DFT results

Y3Bi5O12 in I-43m by DFT (r2SCAN) → hole self-trapping energy 0.55 eV, depth of the self-trapped hole's level 1.36 eV
Ac4Be3O9 in P21 by DFT (r2SCAN) → hole self-trapping energy 0.90 eV, depth of the self-trapped hole's level 2.41 eV, depth of the level of a hole self-trapped on O 2.41 eV